Cd<sub>18</sub>TeSe<sub>17</sub> (space group R3m) was studied in DFT-r2SCAN, where its cell parameter a equals 13.07 Å and its cell length c equals 21.32 Å.
An In atom occupying a Cd lattice site (site 2 of 3) in Cd<sub>3</sub>Mg<sub>3</sub>SeTe<sub>5</sub> (space group P3m1) (with 11.1% indium) was studied in DFT-PBE, where its cell parameter a equals 4.597 Å, its cell length c equals 22.58 Å, its average of the 4 shortest interatomic distances from the doping site equals 2.974 Å and its ΔV/V (per-atom volumes) equals 1.014 %.